Compound	System	Functional	Remark	Marcus capture barrier (electron capture at charge +4) [eV]	Classical capture barrier from the configuration-coordinate curves (hole capture at charge +3) [eV]	Marcus capture barrier (hole capture at charge +3) [eV]
wurtzite AlN	Al-on-N antisite, spin-polarized, total moment 0 μB at charge state +4 and 1 μB at charge state +3	HSE06	the same atoms are lower as another defect; one charge is never the lowest (negative U); an unsure charge correction; one vibration describes it poorly; such barriers missed their lab check, and real ones can be far lower	0.60	0.62	0.29